First-principles data

Calculations on BaRuO3 in #201 with r2SCAN meta-GGA yield a crystal density of 6.78 g/cm^3, a ΔE vs. competing phases of 164 meV/atom, a cohesive energy of the solid of 5.25 eV/atom and an electronic DOS g(EF) of 0.23 per eV per atom. Calculations on Cu24Ge7Te in #44 with r2SCAN meta-GGA yield a crystal density of 8.82 g/cm^3, a ΔE vs. competing phases of 56 meV/atom, a cohesive energy of the solid of 3.79 eV/atom and an electronic DOS g(EF) of 0.24 per eV per atom. With r2SCAN meta-GGA, we obtain for Ti12Al4C9 in #12 a crystal density of 4.42 g/cm^3, a ΔE vs. competing phases of 39 meV/atom, a cohesive energy of the solid of 6.41 eV/atom and an electronic DOS g(EF) of 0.20 per eV per atom. Calculations on Ba2CO4 in Pnma with r2SCAN meta-GGA yield a crystal density of 5.88 g/cm^3, a ΔE vs. competing phases of 43 meV/atom and a cohesive energy of the solid of 5.77 eV/atom. With r2SCAN meta-GGA, we obtain for ordered Pt4Ga0.5Al0.5Ge3 in #6 a crystal density of 13.40 g/cm^3, a ΔE vs. competing phases of 0 meV/atom, a cohesive energy of the solid of 5.28 eV/atom and an electronic DOS g(EF) of 0.24 per eV per atom. Calculations on TiTaB3 in #63 with DFT (PBEsol) yield a crystal density of 9.14 g/cm^3, a ΔE vs. competing phases of 15 meV/atom and an electronic DOS g(EF) of 0.15 per eV per atom. With r2SCAN meta-GGA, we obtain for V3Te in #223 a crystal density of 8.00 g/cm^3, a ΔE vs. competing phases of 130 meV/atom, a cohesive energy of the solid of 4.26 eV/atom and an electronic DOS g(EF) of 0.61 per eV per atom. With r2SCAN meta-GGA, we obtain for Th3TiN4 in Pmmm a crystal density of 10.57 g/cm^3, a ΔE vs. competing phases of 56 meV/atom, a cohesive energy of the solid of 6.93 eV/atom and an electronic DOS g(EF) of 0.39 per eV per atom.